Calculated properties

MgSc5Ir4 in P4/mmm
functional: HSEsol
DOS within ~0.2 eV of EF: 0.258 states/eV per atom

Bi4Pt2Rh in C2/m, monoclinic, neutral missing Bi atom (5-fold site), supercell of 28 atoms
functional: r²SCAN
mean radial shift ⟨Δr⟩ of the defect's first neighbours (negative if inward): 0.086 Å
maximum change in position of a host atom: 0.130 Å

CeNiBi in F-43m
functional: DFT-LDA
largest local spin magnetic moment μ_spin: 0.652 μB

Pd4La2Ge3As in P4mm, tetragonal, neutral As antisite on the Ge site (site 3 of 3), 30-atom supercell, elemental reference states
functional: HSE
remark: doubtful: it includes the strain energy of another functional's geometry
E_form: -0.26 eV

Y2SiSe in R-3m, rhombohedral, (10-10) facet, thickness t = 4.7 Å
functional: r²SCAN
DOS within ~0.2 eV of EF: 0.498 states/eV per atom

CrRbS2O8 in P-3, trigonal, Se incorporated on the S sublattice, 1 of 6 replaced
functional: r²SCAN
net spin magnetic moment per cell: 9 μB
largest local spin magnetic moment μ_spin: 2.560 μB

HgCd3MgTe5 in Cm, monoclinic, (010) facet, thickness t = 6.9 Å
functional: rMS-RPBEl
electron affinity: 3.50 eV

Sn3K2Te5 in C2/m, monoclinic, (100) facet, thickness t = 13.6 Å
functional: DFT-LDA
E_vac − E_VBM: 3.81 eV